Computed values

When bismuth on the silicon site (site 8 of 8) in Si4CGe3 in Pmm2, orthorhombic (x_Bi = 6.25%) is calculated with r²SCAN, the a-axis length is 3.725 Å, the length of lattice vector b is 3.813 Å, the c-axis lattice parameter is 21.33 Å, the average distance from the dopant site to its 2 nearest neighbors is 2.503 Å and the volume change per atom is 3.187 %.